SevenNet-0 (machine-learned potential) run on tetragonal TaNa3S4(100) (#121), 15.4 Å thick finished: surface formation energy = 0.34 J m-2
PET-OMat-S (machine-learned potential) run on tetragonal NiPt4Co(110) (#123), 5.7 Å thick finished: surface formation energy = 2.16 J m-2
DFT-HSE06 run on Rb2Cd2SSe2 (C2/m), (110) surface, 12.2 Å film finished: surface formation energy = 0.28 J m-2
optB88-vdW run on Hf2Ge (I4/mcm), (101) surface, 10.2 Å film (remark: doubtful: it includes the strain energy of another functional's geometry) finished: surface formation energy = 2.09 J m-2
SOGGA run on tetragonal RuYSb2(101) (#129), 11.8 Å thick (remark: doubtful: it includes the strain energy of another functional's geometry) finished: surface formation energy = 1.23 J m-2
PBEsol+D3(BJ) run on rhombohedral ordered Cd0.6Zn0.4S0.4Se0.6(11-20) (#160), 8.2 Å thick (remark: doubtful: it includes the strain energy of another functional's geometry) finished: surface formation energy = 0.60 J m-2
DFT-HSE06 run on orthorhombic Pt3Zr2Si4(110) (#64), 7.6 Å thick (remark: doubtful: it includes the strain energy of another functional's geometry) finished: surface formation energy = 1.55 J m-2
DFT-PBEsol run on VW5Mo6 (Immm), (001) surface, 19.9 Å film finished: surface formation energy = 3.33 J m-2
DFT-PBEsol run on orthorhombic AlCo6Fe5(001) (#71), 11.9 Å thick finished: surface formation energy = 2.77 J m-2
DFT-HSE06 run on rhombohedral La2AsTe(11-20) (#166), 11.0 Å thick (remark: doubtful: it includes the strain energy of another functional's geometry) finished: surface formation energy = 0.96 J m-2
DFT (LDA) run on trigonal Sc3AsS2(10-10) (#164), 6.4 Å thick (remark: doubtful: it includes the strain energy of another functional's geometry) finished: surface formation energy = 1.58 J m-2
rev-vdW-DF2 run on Mg3Au4Zn (P4/mmm), (110) surface, 4.6 Å film (remark: doubtful: it includes the strain energy of another functional's geometry) finished: surface formation energy = 0.98 J m-2
DFT-r2SCAN run on Sc2Se3 (Fddd), (010) surface, 10.7 Å film finished: surface formation energy = 0.47 J m-2
DFT-r2SCAN run on monoclinic Au6Pd3Mn2(100) (#12), 8.6 Å thick finished: surface formation energy = 1.37 J m-2
PET-OMat-S (machine-learned potential) run on tetragonal Ni4Pt4Co5(101) (#87), 10.2 Å thick finished: surface formation energy = 2.29 J m-2
optB88-vdW run on Sr3SeTe2 (Immm), (001) surface, 13.8 Å film (remark: doubtful: it includes the strain energy of another functional's geometry) finished: surface formation energy = 0.75 J m-2
DFT-PBEsol run on tetragonal Al4CoY2Ge2(101) (#139), 8.0 Å thick finished: surface formation energy = 1.62 J m-2
BEEF-vdW run on Ti2Nb3N5 (I4/mmm), (110) surface, 8.6 Å film (remark: doubtful: it includes the strain energy of another functional's geometry) finished: surface formation energy = 1.17 J m-2
DFT-HSE06 run on tetragonal CuAuSrSi2(100) (#119), 8.5 Å thick (remark: doubtful: it includes the strain energy of another functional's geometry) finished: surface formation energy = 1.03 J m-2
PET-OMat-S (machine-learned potential) run on CaCuSn (P4/nmm), (100) surface, 8.9 Å film finished: surface formation energy = 0.74 J m-2
DFT-PBEsol run on rhombohedral GaCuPdLa(11-20) (#160), 6.5 Å thick finished: surface formation energy = 1.21 J m-2
DFT-HSE06 run on trigonal Zn2CdSTe2(11-20) (#156), 8.5 Å thick finished: surface formation energy = 0.28 J m-2
HSE03 run on Pb2SSe (P4/nmm), (100) surface, 13.0 Å film (remark: doubtful: it includes the strain energy of another functional's geometry) finished: surface formation energy = 0.25 J m-2
PET-OMAD-S (machine-learned potential) run on Rb2AgBiCl6 (I4/m), (100) surface, 7.3 Å film finished: surface formation energy = 0.18 J m-2
DFT-PBEsol run on monoclinic Co5Cr(100) (#12), 11.0 Å thick (remark: doubtful) finished: surface formation energy = 3.15 J m-2
DFT-PBEsol run on tetragonal CuPd4(110) (#139), 7.7 Å thick finished: surface formation energy = 1.90 J m-2
DFT (LDA) run on tetragonal NiFe2As(100) (#139), 3.5 Å thick (remark: doubtful: it includes the strain energy of another functional's geometry) finished: surface formation energy = 2.04 J m-2
PET-OMat-S (machine-learned potential) run on tetragonal La2MgN2(101) (#139), 10.8 Å thick finished: surface formation energy = 0.85 J m-2
r²SCAN+SOC run on tetragonal ordered Rb0.8K0.2I(110) (#139), 14.5 Å thick (remark: doubtful: it includes the strain energy of another functional's geometry) finished: surface formation energy = 0.10 J m-2
LDA+SOC run on RbK2OsO4 (I-4m2), (100) surface, 6.3 Å film (remark: doubtful: it includes the strain energy of another functional's geometry) finished: surface formation energy = 0.49 J m-2
PET-OMat-S (machine-learned potential) run on monoclinic ordered Hf0.5Ti0.5N(100) (#12), 9.3 Å thick finished: surface formation energy = 2.39 J m-2
PET-OMAD-S (machine-learned potential) run on tetragonal SnSr2Sb2(100) (#127), 4.1 Å thick finished: surface formation energy = 0.54 J m-2